Simulation summary

According to HSE, C on N's site next to interstitial H in Si2N2O [Cmc21] (charge -1, spin 1/2, about C1 symmetry, nucleus: Si with 1 O at 1.64 Å, 2 N at 1.73 to 1.74 Å and 1 C at 1.78 Å, 2.44 Å from the atom with the most spin) (remark: this charge is never the stable one; the isotropic part lacks core polarization) has an eigenvalue of A(²⁹Si) closest to zero of 1.05 MHz, an intermediate-magnitude principal value of the ²⁹Si hyperfine tensor of 1.99 MHz and a ²⁹Si A-tensor eigenvalue of greatest magnitude of -10.2 MHz.
According to HSE, Si_i in Si-I (charge +1, spin 1/2, about C3v symmetry, nucleus: Si with 4 Si at 2.35 to 2.38 Å, 3.06 Å from the atom with the most spin, mean of 3 alike) (remark: this charge is never the stable one; the isotropic part lacks core polarization) has an eigenvalue of A(²⁹Si) closest to zero of -16.1 MHz, an intermediate-magnitude principal value of the ²⁹Si hyperfine tensor of -16.3 MHz and a ²⁹Si A-tensor eigenvalue of greatest magnitude of -20.9 MHz.
At the HSE level, interstitial N next to interstitial O in 4H-SiC [P63mc] (4H polytype, charge +2, spin 1/2, about Cs symmetry, nucleus: Si with 4 C at 1.86 to 1.97 Å, 2.81 Å from the atom with the most spin, mean of 2 alike) (remark: the isotropic part lacks core polarization) shows an eigenvalue of A(²⁹Si) closest to zero of -33.1 MHz, an intermediate-magnitude principal value of the ²⁹Si hyperfine tensor of -33.5 MHz and a ²⁹Si A-tensor eigenvalue of greatest magnitude of -61.2 MHz.
According to HSE, N_i in β-Si3N4 (charge +2, spin 1/2, about Cs symmetry, nucleus: Si with 4 N at 1.67 to 1.94 Å, 2.68 Å from the atom with the most spin) (remark: the isotropic part lacks core polarization) has an eigenvalue of A(²⁹Si) closest to zero of -30.0 MHz, an intermediate-magnitude principal value of the ²⁹Si hyperfine tensor of -30.2 MHz and a ²⁹Si A-tensor eigenvalue of greatest magnitude of -51.9 MHz.